{"formula": "tetragonal tantalum nitride (TaN)", "sg": "I41md, #109", "xc": "PBEsol", "D_calc [g/cm^3]": 15.19, "average nearest-neighbor distance [Å]": 2.207, "lattice parameter a [Å]": 2.891, "cell length c [Å]": 10.20, "average nearest-neighbor distance at the 6-coordinate N site [Å]": 2.220, "experiment": "TaN (hexagonal): density 13.7 g/cm³ (298 K)"}
{"formula": "rhombohedral InAlO3", "sg": "R32, #155", "case": "(11-20) plane strained biaxially by -2.25%", "xc": "PBEsol", "remark": "doubtful", "orientationally averaged effective hole mass (harmonic average) [m₀]": 1.265}